r²SCAN on HSE06 geometries run on quartz (silicon dioxide) [P3221, #154], Cu_i-N_O complex, charge -1, spin 1/2, about C1 symmetry, nucleus: Cu with 1 N at 1.90 Å, 1 Si at 2.31 Å and 1 O at 2.36 Å, part of the defect and with the most spin (remark: this charge is never the stable one) finished: net spin on the atom (in its Voronoi cell) = 0.307 electrons
r²SCAN+rVV10 run on polar orthorhombic ZrO2 (space group Pca2₁), (001) film at +2% biaxial strain finished: volume per cation site = 34.86 Å³, mean polar displacement of the anions from their fluorite sites = 0.263 Å, mean in-plane stress (positive if tensile) = 8.1 GPa